Task: estimate the transition-state theory on rev-vdW-DF2//r2SCAN+rVV10 result for the reaction AsH2C(CH3)3(g) → AsHC(CH3)3* + H* (dissociative adsorption; AsHC(CH3)3 goes to the In atom and H to the Sb atom) at two bonded surface atoms (bare In and bare Sb) on bare InSb(110) (1.80 nm² supercell) (remark: r2SCAN+rVV10 missed its lab check on barriers).
Answer: log10 k (s⁻¹) for barrier crossing from the adsorbed state, 300 °C 2.5, log10 k (s⁻¹) for barrier crossing from the adsorbed state, 400 °C 4.0 and log10 k (s⁻¹) for barrier crossing from the adsorbed state, 500 °C 5.2

Task: estimate the r2SCAN on r2SCAN+rVV10 geometries result for a self-supporting (011)-cut sheet of orthorhombic HfO2 (polar space group Pmn2_1, No. 31) made up of 5 layers of cations (orientation referred to a 3.4 Å × 5.1 Å × 3.8 Å cell, in-plane strain εxx = εyy = +1.5%, uncovered faces) (remark: not checked against measurements; it may have no barrier to the lower form; only metastable).
Answer: vacuum level step across the film (positive-polarization side minus negative-polarization side) 0.00 eV

Task: estimate the HISS result for a vacant Si site near the boundary between HfSiO4 and a Si(001) substrate (1.8 Å deep on the Si side of interface 1, upper Si(001)/HfSiO4, 4-fold Si-bonded site, Fermi level at the valence-band maximum of Si, relative to Si) (remark: one site in one model; a nearby site is lower; a lower state of another sort isn't counted; the defect moves or rebonds away from this site; not checked against measurements).
Answer: E_f (q = +2) 2.17 eV

Q: What does RPBE on r2SCAN geometries give for the recoil ejection of Br from the surface of HBr-modified a-InGaZnO4 (3.4 HBr per nm² added to the bare surface) (outermost Br coordinated to 1 In of the surface, kicked straight out along the normal, lateral cell area 1.16 nm², 0 K) (remark: not checked against measurements; a learned potential made the glass)?
A: The frozen-geometry removal energy E_rem of neutral Br is 3.18 eV.

Task: estimate the rev-vdW-DF2 result for substitutional Ir on the Si site 4.6 Å below the Si/Ti-terminated C54-TiSi2(131) surface (lattice parameters a < b < c).
Answer: h_Ir above the clean-surface top atomic plane -4.56 Å, Ir offset from the lattice site 0.11 Å, r(Ir–nearest Si) 2.51 Å, r(Ir–nearest Ti) 2.53 Å, partial charge on Ir from Bader analysis -1.36 e and maximum host-atom displacement Δr_max 0.10 Å

Task: estimate the DFT (r2SCAN) result for Ta substituting for Al at the Σ5 (310)[001] symmetric tilt grain boundary in θ-CuAl2 (one solute atom per 0.91 nm²) (remark: not checked against measurements).
Answer: Rice-Wang change in cleavage work per impurity atom (negative when embrittling), impurity left in place on cleavage 0.66 eV, Δ(2γ_int), solute left at its as-cleaved site 0.12 J m⁻² and ΔE_seg,surf vs substitutional site in bulk CuAl2, as-cleaved solute position, negative if bound 0.26 eV

Task: estimate the DFT (r2SCAN) result for an extra Mg atom in amorphous Y2O3 (Fermi level at mid-gap) (remark: not checked against measurements; a learned potential made the glass).
Answer: lowest-energy charge state 2 e

Q: What does PBEsol ΔSCF on HSE06 geometries give for a Ga atom (bonded to 3 N at 2.00 to 2.01 Å; 0.0 Å from the defect's centre; 0.7 Å into the GaN from the interface) at a Ga dangling bond (backed by three N) (charge 0; spin moment 1 μB; 0.7 Å into the GaN from the interface) in a stack of SiO2/GaN(1-100) (remark: atoms' shifts narrowly missed their lab check; one small model of the interface; the mean of any spin-split line)?
A: The Ga 2p BE shift (reference: mean line position inside defect-free GaN) is -0.20 eV.